First-principles data

With r2SCAN meta-GGA, we obtain for the (010) surface of Mg3Se2S in Cc a surface formation energy of 0.58 J m⁻².
With r²SCAN+U, we obtain for a (100)-oriented CdCo<sub>2</sub>O<sub>4</sub> spinel surface (spin polarisation off) a surface formation energy of 1.69 J m⁻².
Calculations on a (110)-oriented ZnIn<sub>2</sub>SnSb<sub>4</sub> surface in I-42m with r2SCAN meta-GGA yield a surface formation energy of 0.49 J m⁻².
With r2SCAN meta-GGA, we obtain for a (100)-oriented Hg<sub>2</sub>CdTe<sub>2</sub>Se surface in Imm2 a surface formation energy of 0.20 J m⁻².
Calculations on a (01-12)-oriented SrBi<sub>3</sub>O<sub>6</sub> surface in R-3 with r2SCAN meta-GGA yield a surface formation energy of 0.20 J m⁻².
With r2SCAN meta-GGA, we obtain for a (01-18)-oriented Li<sub>3</sub>MgZn surface in R3m a surface formation energy of 0.69 J m⁻².
With GGA-PBEsol, we obtain for a (011)-oriented BaZn<sub>2</sub>O<sub>3</sub> surface in Immm a surface formation energy of 0.73 J m⁻².
Calculations on a (110)-oriented lacunar spinel AlMo<sub>4</sub>S<sub>8</sub> surface in F-43m with r2SCAN meta-GGA yield a surface formation energy of 0.87 J m⁻².
With r2SCAN meta-GGA, we obtain for a (110)-oriented Mn<sub>5</sub>Ga<sub>2</sub>Si surface in Cmcm a surface formation energy of 1.64 J m⁻².
Calculations on a (114)-oriented D023-ZrGa<sub>3</sub> surface with DFT-LDA yield a surface formation energy of 1.37 J m⁻².
With r2SCAN meta-GGA, we obtain for a (001)-oriented Ag<sub>7</sub>Al<sub>3</sub> surface in Amm2 a surface formation energy of 0.91 J m⁻².
With r2SCAN meta-GGA, we obtain for a (130)-oriented La<sub>11</sub>Mg<sub>9</sub>Co<sub>4</sub> surface in Cmmm a surface formation energy of 0.81 J m⁻².
With r2SCAN meta-GGA, we obtain for a (10-10)-oriented GaZr<sub>3</sub>N<sub>2</sub> surface in P6<sub>3</sub>/mmc a surface formation energy of 1.59 J m⁻².
Calculations on a (221)-oriented L12 Fe<sub>3</sub>Ga surface with r2SCAN meta-GGA yield a surface formation energy of 2.21 J m⁻².
Calculations on a (311)-oriented Rb<sub>2</sub>HgAsBr<sub>6</sub> surface in Fm-3m with r2SCAN meta-GGA (remark: perhaps lowered by a distortion) yield a surface formation energy of 0.05 J m⁻².
With r2SCAN meta-GGA, we obtain for a (111)-oriented face-centered cubic Y surface a surface formation energy of 1.03 J m⁻².
With r2SCAN meta-GGA, we obtain for a (111)-oriented Ca<sub>2</sub>HoZn<sub>3</sub> surface in P4/mmm a surface formation energy of 0.95 J m⁻².
With r²SCAN+rVV10, we obtain for a (001)-oriented ScAsTe surface in P4/nmm a surface formation energy of 0.36 J m⁻².
With r2SCAN meta-GGA, we obtain for a (102)-oriented Fe<sub>13</sub>Co<sub>3</sub> surface in P4/mmm a surface formation energy of 2.70 J m⁻².
Calculations on the (210) surface plane of samarium nickel arsenide SmNi4As2 in P42/mnm, No. 136 (nonmagnetic calculation) with r2SCAN meta-GGA yield a surface formation energy of 1.46 J m⁻².
With r2SCAN meta-GGA, we obtain for the (010) surface of Ho6BeS5 in C2/m a surface formation energy of 1.10 J m⁻².
Calculations on the (001) surface of La2ZnBi4 in P-4m2 with r2SCAN meta-GGA yield a surface formation energy of 0.77 J m⁻².
With r2SCAN meta-GGA, we obtain for a (10-10)-oriented SrSi<sub>4</sub>O<sub>9</sub> surface in P321 a surface formation energy of 1.35 J m⁻².
With r2SCAN meta-GGA, we obtain for a (100)-oriented Ca<sub>3</sub>Zr<sub>2</sub>O<sub>7</sub> surface in Cmc2<sub>1</sub> a surface formation energy of 0.97 J m⁻².
With r2SCAN meta-GGA, we obtain for a (01-12)-oriented Mn<sub>6</sub>Fe<sub>7</sub> surface in R-3m a surface formation energy of 2.05 J m⁻².
Calculations on the (102) surface of Ag2CdSiTe4 in I-42m with r²SCAN+rVV10 yield a surface formation energy of 0.40 J m⁻².
With r2SCAN meta-GGA, we obtain for a (11-26)-oriented LiNbO3-type MgTiO<sub>3</sub> surface in R3c (remark: may be polar) a surface formation energy of 1.71 J m⁻².
With r2SCAN meta-GGA, we obtain for the (130) surface plane of BiMg<sub>2</sub>O<sub>2</sub>(AsO<sub>4</sub>) in Cmcm a surface formation energy of 0.75 J m⁻².
With r2SCAN meta-GGA, we obtain for a (101)-oriented Tb<sub>4</sub>N<sub>3</sub> surface in I4/mmm a surface formation energy of 1.35 J m⁻².
Calculations on the (100) face of Sc2HgO4 in #227 with r2SCAN meta-GGA (remark: may be polar) yield a surface formation energy of 1.25 J m⁻².
With r2SCAN meta-GGA, we obtain for the (001) surface of Sc2SeS2 in Fddd a surface formation energy of 0.59 J m⁻².
With r²SCAN+rVV10, we obtain for a (10-11)-oriented AuSb surface in P6<sub>3</sub>/mmc a surface formation energy of 0.64 J m⁻².